First-principles data

Q: What does DFT (r2SCAN) give for tetragonal Pd<sub>4</sub>Se (P-42<sub>1</sub>c)?
A: The net magnetic moment μ is 0.0 μB per atom.